Simulation summary

Pr2Ti2O5S2 (space group I4/mmm), (001) surface by r2SCAN meta-GGA (remark: 4f levels left out) -> valence band maximum below the vacuum level 6.65 eV
stannite-type CdCu2SiTe4, (001) slab by r2SCAN+rVV10 -> valence band maximum below the vacuum level 4.81 eV
NdYB2N4 (space group R32), (01-12) surface by r2SCAN meta-GGA (remark: 4f levels left out) -> valence band maximum below the vacuum level 3.18 eV
orthorhombic V2TeO7 (space group Pca21), (010) slab by r2SCAN meta-GGA -> valence band maximum below the vacuum level 8.13 eV
orthorhombic trizirconium tetranitride (Zr3N4) (space group Pnma), (001) slab by r2SCAN meta-GGA -> valence band maximum below the vacuum level 5.31 eV
monoclinic IrSr3O6 (space group P21/c), (111) slab by r2SCAN meta-GGA -> valence band maximum below the vacuum level 4.39 eV
orthorhombic Al6MgSiAs8 (space group Pmn21), (010) slab by r2SCAN meta-GGA -> valence band maximum below the vacuum level 5.51 eV
HfTaN3 (space group Ibca), (111) surface by r2SCAN meta-GGA -> valence band maximum below the vacuum level 5.62 eV
TlPO3 (space group P-421c), (001) surface by r2SCAN meta-GGA -> valence band maximum below the vacuum level 6.14 eV
monoclinic ordered Ge0.75Si0.25O2 (space group C2/m), (20-1) slab by r2SCAN meta-GGA -> valence band maximum below the vacuum level 8.18 eV
monoclinic GaInCuO4 (space group P2/m), (110) slab by r2SCAN meta-GGA -> valence band maximum below the vacuum level 5.43 eV
monoclinic SnHgCu2Te2S2 (space group C2), (100) slab by r2SCAN+rVV10 -> valence band maximum below the vacuum level 4.89 eV
cubic WAlBaNaO6 (space group F-43m), (110) slab by r2SCAN meta-GGA -> valence band maximum below the vacuum level 6.32 eV
tetragonal HfMnLi2O4 (space group P4122), (110) slab by r2SCAN+U -> valence band maximum below the vacuum level 4.17 eV
KSr2Si2PN6 (space group P21/c), (100) surface by r2SCAN meta-GGA -> valence band maximum below the vacuum level 2.37 eV
monoclinic AuAgO2 (space group P21/c), (111) slab by r2SCAN meta-GGA -> valence band maximum below the vacuum level 5.94 eV
AgIn(CO3)2 (space group P63/m), (0001) surface by r2SCAN+rVV10 -> valence band maximum below the vacuum level 5.62 eV
tetragonal V2TaTiO9I (space group P4/n), (001) slab by r2SCAN+rVV10 -> valence band maximum below the vacuum level 7.17 eV
monoclinic yttrium metaborate (YB3O6) (space group C2/c), (100) slab by r2SCAN+rVV10 -> valence band maximum below the vacuum level 7.78 eV
monoclinic Si9O4N7 (space group P21), (001) slab by r2SCAN meta-GGA -> valence band maximum below the vacuum level 5.25 eV
hexagonal DyCsS2 (space group P63/mmc), (0001) slab by r2SCAN+rVV10 (remark: 4f levels left out) -> valence band maximum below the vacuum level 1.92 eV
hexagonal Al3YC3 (space group P63/mmc), (10-10) slab by r2SCAN meta-GGA -> valence band maximum below the vacuum level 3.89 eV
cubic spinel zinc orthogermanate, (100) slab by r2SCAN meta-GGA -> valence band maximum below the vacuum level 7.62 eV
orthorhombic AuCsTe (space group Pmma), (001) slab by r2SCAN meta-GGA -> valence band maximum below the vacuum level 3.58 eV